First-principles data

When Cd6S2SeTe3 [P3m1] is calculated with GW (G0W0@HSE06), the calculated direct band gap is 1.251 eV. We ran DFT-HSE06 on tetragonal K2UO4 [No. 139] and found that its calculated direct band gap is 4.114 eV. When Sr4MgZnSb4 [Cm] (+0.75% biaxial strain in the (001) plane) is calculated with GW (G0W0@PBEsol), the calculated direct band gap is 1.223 eV. When monoclinic In2Ga3P4Sb [No. 8] ([010] axis strained uniaxially by -2.4%) is calculated with DFT (LDA), the calculated direct band gap is 0.437 eV. When Cd2SeTe [P3m1] (+3% biaxial strain in the (11-20) plane, other dimensions held) is calculated with DFT-HSE06, the calculated direct band gap is 0.810 eV, the E_strain is 15.60 meV atom⁻¹ and the mean in-plane stress σ_∥ (positive = tensile) is 2.659 GPa. We ran DFT-r2SCAN on cubic P4SiSe8 [No. 216] and found that its calculated direct band gap is 1.211 eV. We ran HSE06+D3 on C8H2Cl4O4 [C2/m] (at 3 GPa) and found that its calculated direct band gap is 4.416 eV. We ran DFT-r2SCAN on rhombohedral K3TaSeTe3 [No. 160] and found that its calculated direct band gap is 1.610 eV. When trigonal LiNbO3 is calculated with RS-DDH, the calculated direct band gap is 5.192 eV. Experiment gives LiNbO3 (R3c) a smallest direct gap of 3.8 eV (single crystal, optical absorption). We ran DFT-HSE06 on monoclinic RbMoO3Cl [No. 11] and found that its calculated direct band gap is 1.247 eV and its harmonic mean of the directional hole effective masses is 2.019 m₀. When hexagonal SnHBr3 [No. 173] is calculated with GLLB-SC, the calculated direct band gap is 5.342 eV. We ran OFR2 on rhombohedral Sc2SeTe2 [No. 166] and found that its calculated direct band gap is 1.187 eV. We ran DFT-r2SCAN on Li2InGaS4 [I-42m] and found that its calculated direct band gap is 2.561 eV. We ran rVV10 on monoclinic C4H7BrINS2 [No. 9] and found that its calculated direct band gap is 2.180 eV. When C24H18N6 [P-1] (+2.4% biaxial strain in the (010) plane) is calculated with r²SCAN+D3(BJ), the calculated direct band gap is 0.221 eV. We ran optB88-vdW on monoclinic ZrPt2Se5Te [No. 8] and found that its calculated direct band gap is 0.546 eV. We ran HSE06+D3 on Ti2I5Br [Amm2] (+1% biaxial strain in the (001) plane) and found that its calculated direct band gap is 1.552 eV, its E_strain is 0.481 meV atom⁻¹ and its mean in-plane stress σ_∥ (positive = tensile) is 0.337 GPa. When trigonal AlGaN2 [No. 156] is calculated with GW (G0W0@PBE), the calculated direct band gap is 4.307 eV. When monoclinic Lu2ScAlO6 [No. 12] ([010] axis strained uniaxially by -1.5%) is calculated with DD-r²SCANH, the calculated direct band gap is 6.589 eV. When orthorhombic RbHg2ScTe4 [No. 23] (+2.25% [010]/[100] shear strain) is calculated with DFT-PBEsol, the calculated direct band gap is 1.545 eV. When PdPtSi2S6 [Cm] is calculated with HSE12, the calculated direct band gap is 2.984 eV. When orthorhombic BeCd2SeTe2 [No. 44] (at the lattice parameters of BeZn2SeTe2) is calculated with DFT-HSE06, the calculated direct band gap is 2.107 eV. When orthorhombic AgO2F [No. 20] is calculated with HSE06+D3(BJ) (remark: doubtful), the calculated direct band gap is 0.651 eV. When triclinic C5H4N2O3S2 [No. 2] (at 0.5 gigapascals) is calculated with DFT (LDA), the calculated direct band gap is 2.237 eV.